| crystal | symmetry | case | method | result |
|---|---|---|---|---|
| FeO | Fm-3m | - | mBEEF | magnetic moment 2.00 μB/atom |
| NpOI | #129 | sheet, 2 layers | LDA+U | largest spin moment on one atom 4.047 μB |
| Hf$_{2}$TaSe$_{4}$Te$_{2}$ | #156 | substitutional phosphorus impurity at the tellurium site (next to 3 Hf), 1 in 8 | HSE06+D3(BJ) | density of states within about 0.4 eV of the Fermi level 0.251 states/eV per atom |
| CaGa$_{4}$ | #139 | - | DFT-HSE06 | density of states within about 0.4 eV of the Fermi level 0.208 states/eV per atom |
| Mg$_{3}$Cd$_{2}$HgS$_{6}$ | #8 | neutral cadmium-site vacancy (site 2 of 2), 36-atom cell | DFT-r2SCAN | mean outward shift of the defect site's first shell of neighbours 0.012 Å; largest shift of a host atom 0.141 Å |
| Hf$_{2}$TiN (010) surface | #71 | 6.1 Å film | vdW-DF2 | density of states within about 0.2 eV of the Fermi level 0.757 states/eV per atom |
| CdHgSeTe | #156 | neutral cadmium-on-mercury antisite (next to 4 Te), 48-atom cell | vdW-DF2 | calculated gap between filled and empty levels 0.000 eV |
| Nb8Au | I4/mmm | (100) surface, 4.8 Å film | DFT-PBEsol | calculated band gap 0.00 eV |
| BaMg$_{2}$Si$_{2}$ (100) surface | #139 | 13.8 Å film | DFT (LDA) | work function 3.33 eV |
| Si$_{2}$CGe | #25 | neutral silicon-site vacancy (site 5 of 6), 48-atom cell | GFN1-xTB (tight binding) | density of states within about 0.4 eV of the Fermi level 0.128 states/eV per atom |
| MoCoNi$_{2}$Si$_{5}$ | #44 | - | DFT (LDA) | density of states within about 0.2 eV of the Fermi level 0.543 states/eV per atom |
| CoV (110) surface | #221 | 10.1 Å film | DFT-PBEsol | work function 4.63 eV |